Calculated properties

HgNaCsTe2 in I-4m2, #119, neutral Na-on-Hg antisite (NaHg), 45-atom supercell, elemental reference states
functional: r²SCAN
formation energy: -0.5 eV

Zn5HgMg2S8 in P3m1, #156, neutral S vacancy (VS) (site 2 of 8), 64-atom supercell, elemental reference states
functional: MACE-MPA-0 (machine-learned potential)
formation energy: 2.2 eV

TaP in I4_1md, #109, neutral native P interstitial (P_i), 36-atom simulation cell, P-rich chemical potentials
functional: r²SCAN
remark: doubtful
formation energy: 4.5 eV

Mg2Ni3B in R-3m, neutral B interstitial, 24-atom cell, from the pure elements
functional: PET-OMat-S (machine-learned potential)
formation energy: 0.8 eV

SnGe6S3Te4 in Cm, neutral Ge vacancy (3-fold site), 28-atom cell, from the pure elements
functional: r²SCAN
remark: doubtful: it includes the strain energy of another functional's geometry
formation energy: 0.1 eV

Bi2CaS4, neutral Bi vacancy (VBi) in a sheet, 28-atom supercell, elemental reference states
functional: r²SCAN+D3(BJ)-ATM
remark: doubtful: a reported test of magnetic order or of stability may not show what is said of it
formation energy: 2.9 eV

Al2S3 in R-3, #148, neutral Li interstitial (Li_i), 70-atom simulation cell, Al-rich chemical potentials
functional: r²SCAN+D3(BJ)-ATM
remark: doubtful: it includes the strain energy of another functional's geometry
formation energy: -0.3 eV

Ta2VFe3 in R-3m, neutral Ta-on-V antisite, 24-atom cell, from the pure elements
functional: GGA-PBEsol
formation energy: 0.8 eV

MgRhPdGa in F-43m, neutral Mg vacancy, 32-atom cell, from the pure elements
functional: PET-MAD-S 1.6 (machine-learned potential)
formation energy: 1.7 eV

Zr8C3N4 in C2/m, #12, neutral C-on-N antisite (CN) (site 3 of 3), 30-atom supercell, elemental reference states
functional: PET-OMAD-S (machine-learned potential)
formation energy: 2.1 eV

BiMnS2Cl in Pnma, #62, neutral Bi-on-Mn antisite (BiMn), 40-atom supercell, elemental reference states
functional: GGA-PBEsol
remark: not the ground state
formation energy: 1.3 eV

As2OS2 in P1, #1, neutral native As interstitial (As_i), 30-atom supercell, elemental reference states
functional: r²SCAN+D3(BJ)
formation energy: 1.9 eV